Calculated properties

Formula; Symmetry; Method; Result
BaCo₂P₄O₁₄; P1̄, triclinic; hybrid DFT (HSE06); largest absolute integrated magnetization in any Co atomic sphere 3.16 Bohr magnetons
Fe₂CsCl₈; C2/m, monoclinic; hybrid DFT (HSE06); "largest absolute integrated magnetization in any Fe atomic sphere 3.85 Bohr magnetons; largest absolute integrated magnetization in any Cl atomic sphere 0.15 Bohr magnetons"
Ta₂CuBa₃O₉; C2/m, monoclinic; hybrid DFT (HSE06); largest absolute integrated magnetization in any Cu atomic sphere 0.79 Bohr magnetons
PbMo₃B₄O₁₂; C2, monoclinic; hybrid DFT (HSE06); largest absolute integrated magnetization in any Mo atomic sphere 1.69 Bohr magnetons
CeCrAs₂O₈; P3̄, trigonal; hybrid DFT (HSE06); "largest absolute integrated magnetization in any Cr atomic sphere 2.44 Bohr magnetons; largest absolute integrated magnetization in any Ce atomic sphere 0.97 Bohr magnetons"
CsGeVI₆; C2, monoclinic; hybrid DFT (HSE06); largest absolute integrated magnetization in any V atomic sphere 2.44 Bohr magnetons
NbTe₂ (niobium(IV) telluride); P6₃/mmc, hexagonal; hybrid DFT (HSE06); largest absolute integrated magnetization in any Nb atomic sphere 0.63 Bohr magnetons
Ni₃Zn₂SbO₈; R3̄m, rhombohedral; hybrid DFT (HSE06); largest absolute integrated magnetization in any Ni atomic sphere 1.53 Bohr magnetons
KNiPO₄ (potassium nickel phosphate); Pna2₁, orthorhombic; hybrid DFT (HSE06); largest absolute integrated magnetization in any Ni atomic sphere 1.70 Bohr magnetons
Sr₂AgAs₂O₈; C2/m, monoclinic; hybrid DFT (HSE06); largest absolute integrated magnetization in any Ag atomic sphere 0.52 Bohr magnetons
Pa₂ThO₆; P3̄m1, trigonal; hybrid DFT (HSE06); largest absolute integrated magnetization in any Pa atomic sphere 0.79 Bohr magnetons
NiIrSbO6; P42nm; hybrid DFT (HSE06); "largest absolute integrated magnetization in any Ni atomic sphere 1.69 Bohr magnetons; largest absolute integrated magnetization in any Ir atomic sphere 0.86 Bohr magnetons; largest absolute integrated magnetization in any O atomic sphere 0.14 Bohr magnetons"